r²SCAN predicts that the Ca-Ag compound CaAg [Pnma, no. 62] has a unscreened plasma energy of free electrons of 4.50 eV, a least unscreened plasma energy over polarisations of 3.81 eV, a lowest plasmon of 9.71 eV, a plasmonic quality −ε1/ε2 at 633 nm of 0.95, a sunlight absorbed by an opaque piece of 27 % and a daylight through a 10 nm film of 43 %.

r²SCAN predicts that the barium strontium gallium germanide BaSrGaGe [Amm2, no. 38] has a unscreened plasma energy of free electrons of 1.99 eV, a least unscreened plasma energy over polarisations of 0.73 eV, a lowest plasmon of 10.78 eV, a sunlight absorbed by an opaque piece of 57 %, a daylight through a 10 nm film of 30 % and a width of hyperbolic range of 0.18 eV.

r²SCAN predicts that the Y-Pt-Sn compound Y3Pt4Sn4 [Immm, no. 71] has a unscreened plasma energy of free electrons of 3.75 eV, a least unscreened plasma energy over polarisations of 2.40 eV, a lowest plasmon of 11.59 eV, a sunlight absorbed by an opaque piece of 46 %, a daylight through a 10 nm film of 31 % and a width of hyperbolic range of 0.00 eV.

r²SCAN predicts that the Ca-Mg-Zn compound Ca5Mg2Zn [Pbam, no. 55] has a unscreened plasma energy of free electrons of 2.82 eV, a least unscreened plasma energy over polarisations of 2.76 eV, a lowest plasmon of 9.67 eV, a plasmonic quality −ε1/ε2 at 633 nm of 1.6, a sunlight absorbed by an opaque piece of 26 % and a daylight through a 10 nm film of 54 %.

r²SCAN predicts that the hafnium niobium boride Hf3Nb2B6 [Cmmm, no. 65] has a unscreened plasma energy of free electrons of 4.34 eV, a least unscreened plasma energy over polarisations of 3.00 eV, a lowest plasmon of 21.66 eV, a sunlight absorbed by an opaque piece of 48 %, a daylight through a 10 nm film of 27 % and a width of hyperbolic range of 0.00 eV.

r²SCAN predicts that Sc3Pt2AuIn3 [P-62m] has a unscreened plasma energy of free electrons of 3.72 eV, a least unscreened plasma energy over polarisations of 2.29 eV, a lowest plasmon of 11.72 eV, a plasmonic quality −ε1/ε2 at 633 nm of 0.01, a sunlight absorbed by an opaque piece of 44 % and a daylight through a 10 nm film of 21 %.

r²SCAN predicts that AsP3Sc8Te3 [R-3m, no. 166] has a unscreened plasma energy of free electrons of 2.52 eV, a least unscreened plasma energy over polarisations of 1.49 eV, a lowest plasmon of 16.79 eV, a sunlight absorbed by an opaque piece of 60 %, a daylight through a 10 nm film of 46 % and a width of hyperbolic range of 0.04 eV.

r²SCAN gives the Cu-Au compound CuAu3 [Pm-3m, no. 221] a unscreened plasma energy of free electrons of 7.46 eV, a plasmonic quality −ε1/ε2 at 633 nm of 1.7, a sunlight absorbed by an opaque piece of 22 %, a daylight through a 10 nm film of 49 % and a mean interband ε2 from 800 to 2500 nm of 20.

r²SCAN predicts that Mg5TiZn6 [Cmmm] has a unscreened plasma energy of free electrons of 4.32 eV, a least unscreened plasma energy over polarisations of 4.06 eV, a lowest plasmon of 12.60 eV, a plasmonic quality −ε1/ε2 at 633 nm of 0.39, a sunlight absorbed by an opaque piece of 30 % and a daylight through a 10 nm film of 14 %.

r²SCAN gives ScZrF6 [Fm-3m] a unscreened plasma energy of free electrons of 2.06 eV, a lowest plasmon of 1.55 eV, an interband onset of 8.10 eV, a width of clear window above plasmon of 6.55 eV, a sunlight absorbed by an opaque piece of 73 % and a daylight through a 10 nm film of 100 %.

r²SCAN gives the Ca-La-Ga compound Ca3LaGa4 [P4/mmm, no. 123] a unscreened plasma energy of free electrons of 5.05 eV, a least unscreened plasma energy over polarisations of 4.89 eV, a lowest plasmon of 11.29 eV, a plasmonic quality −ε1/ε2 at 633 nm of 0.36, a sunlight absorbed by an opaque piece of 36 % and a daylight through a 10 nm film of 24 %.

r²SCAN gives Sc4RuRh2 [R-3m] a unscreened plasma energy of free electrons of 2.80 eV, a least unscreened plasma energy over polarisations of 2.74 eV, a lowest plasmon of 10.87 eV, a plasmonic quality −ε1/ε2 at 633 nm of 0.28, a sunlight absorbed by an opaque piece of 43 % and a daylight through a 10 nm film of 37 %.

r²SCAN gives the copper gallium silicide Cu5GaSi [Cmcm, no. 63] a unscreened plasma energy of free electrons of 5.76 eV, a least unscreened plasma energy over polarisations of 5.31 eV, a lowest plasmon of 15.55 eV, a plasmonic quality −ε1/ε2 at 633 nm of 0.57, a sunlight absorbed by an opaque piece of 32 % and a daylight through a 10 nm film of 23 %.

r²SCAN gives TaNi6Zn [P-6m2] a unscreened plasma energy of free electrons of 2.63 eV, a least unscreened plasma energy over polarisations of 2.33 eV, a lowest plasmon of 15.69 eV, a plasmonic quality −ε1/ε2 at 633 nm of 0.09, a sunlight absorbed by an opaque piece of 37 % and a daylight through a 10 nm film of 16 %.

r²SCAN gives the Mg-Pt-Ga compound MgPt2Ga [I4/mmm, no. 139] a unscreened plasma energy of free electrons of 7.01 eV, a least unscreened plasma energy over polarisations of 5.42 eV, a lowest plasmon of 17.51 eV, a plasmonic quality −ε1/ε2 at 633 nm of 0.45, a sunlight absorbed by an opaque piece of 36 % and a daylight through a 10 nm film of 37 %.

r²SCAN gives Sr2Au3Zn4Sn [P-4m2] a unscreened plasma energy of free electrons of 4.76 eV, a least unscreened plasma energy over polarisations of 2.40 eV, a lowest plasmon of 10.98 eV, a plasmonic quality −ε1/ε2 at 633 nm of 0.54, a sunlight absorbed by an opaque piece of 30 % and a daylight through a 10 nm film of 23 %.